First-principles data

MoSi2-type Al<sub>2</sub>Os | r²SCAN | high-frequency dielectric constant 15.4 | ionic dielectric constant 14.7 | index of refraction 3.92 | birefringence 0.124 | normal-incidence reflectivity from ε<sub>∞</sub> 0.353 | clamped-ion polarisability 8.18 Å³ per formula unit
HfO<sub>6</sub>TaV (P4<sub>2</sub>nm) | r2SCAN+U and HSE06 | high-frequency dielectric constant 4.67 | ionic dielectric constant 29.5 | index of refraction 2.16 | birefringence 0.093 | normal-incidence reflectivity from ε<sub>∞</sub> 0.135 | clamped-ion polarisability 13.7 Å³ per formula unit